DFT results

F-adsorbed cubic TaN(100) (θ = 20.8 F/nm², initially adsorbate-free surface), 0.77 nm² surface cell by RPBE//r2SCAN+rVV10 (remark: a rebuilt layer, which a real surface needn't reach; r2SCAN+rVV10's magnetism here may be an artefact; the slab may be too thin; the starting surface has a lower form) -> φ 5.57 eV, work function change upon surface modification 2.63 eV
In-Ga-O in the amorphous phase (In:Ga at. ratio 3:1), O atom (bonded to 2 In and 2 Ga at 1.91 to 2.37 Å), quenched, defect-free, sample ID 3 by HSE06 on r2SCAN geometries (remark: such values missed their lab check; a learned potential made the glass) -> ¹⁷O quadrupole coupling constant (C_Q) 3.38 MHz
pair of neutral Cl and Ir atoms in vacuum, energy: CM frame, scattering: classical, potential: repulsive part, state: lowest found by scalar-relativistic LDA (remark: not checked against measurements) -> MTCS at 100 eV 3.95 Å², MTCS at 300 eV 2.56 Å², MTCS at 1000 eV 1.40 Å², MTCS at 3000 eV 0.725 Å²
an isolated pair of neutral Xe and Pt atoms, lowest electronic state found, relative to the separate atoms by scalar-relativistic MP2 (remark: not checked against measurements; lacks spin-orbit coupling, which matters here) -> E_int at R = 1.2 Å 140.2 eV, E_int at R = 1.3 Å 89.32 eV, E_int at R = 1.4 Å 56.83 eV, E_int at R = 1.5 Å 35.88 eV, E_int at R = 1.6 Å 22.25 eV, E_int at R = 1.8 Å 7.606 eV
Si4O5N2 (amorphous), one CO2 molecule, site of lowest insertion energy in one supercell, nearest atom of the unperturbed glass 2.7 Å from its center, tightest contact C–O 2.74 Å by PBE0-D3(BJ) on r2SCAN+rVV10 geometries (remark: not checked against measurements; a learned potential made the glass; for the intact gas, which may also react with the glass) -> insertion energy (from the gas phase, negative when bound) -0.34 eV
gaseous MoHCp(CO)2 by r2SCAN-D4//ωB97X-D3(BJ) -> singlet–triplet energy difference (triplet minus singlet) 17.5 kJ mol⁻¹
thermal ALD of RuSi on Ru/Si-terminated CsCl-type RuSi(110) from Ru(EtCp)2, then SiH2I2, doses: 10 Pa for 2 s then 100 Pa for 10 s, with 5 s purges by a mean-field microkinetic model on rev-vdW-DF2 (worse than guessing on published processes) (remark: this model missed its lab check; growth from the precursor alone may be false; the model has no sink for the precursor's carbon, so any that stays limits growth; some by-products' volatility is assumed; no growth of RuSi, with solid SiC favoured; that may be false, as this functional puts deposition too far uphill) -> net GPC (Ru, 100 °C) 0.00 atoms/nm², net GPC (Si, 100 °C) 0.00 atoms/nm², net GPC (Ru, 200 °C) 0.00 atoms/nm², net GPC (Si, 200 °C) 0.00 atoms/nm², net GPC (Ru, 300 °C) 0.00 atoms/nm², net GPC (Si, 300 °C) 0.00 atoms/nm²
gaseous HNO, name: nitroxyl by ωB97X-D3(BJ) -> Hirshfeld charge of the nitrogen atom -0.01 e, Hirshfeld charge of the oxygen atom -0.10 e, Hirshfeld charge of the hydrogen atom 0.12 e